Calculated properties

At the r2SCAN meta-GGA level, Ca$_{2}$MgRh$_{4}$P$_{3}$ (P$\bar{4}$m2, #115) shows an electrons per atom (filled shells, Rh 4d) of 8.5, a band centre from the Fermi level (filled shells, Rh 4d) of -2.95 eV, an electrons per atom (filled shells, P 3p) of 3.8 and a band centre from the Fermi level (filled shells, P 3p) of -4.48 eV.
At the r2SCAN+rVV10 level, TlAgZrSe3 (P21/m) shows a volume of 25.2 Å³ per atom.